DFT results

S2Se2Te2Zr3 in P-3m1, P-3m1 configuration, 0% heteroatomic pairs
functional: PET-OMAD-S (machine-learned potential)
remark: doubtful: it includes the strain energy of another functional's geometry
relative energy taking the P3m1 atomic ordering with 33% unlike-species pairs as zero: -4.539 meV atom⁻¹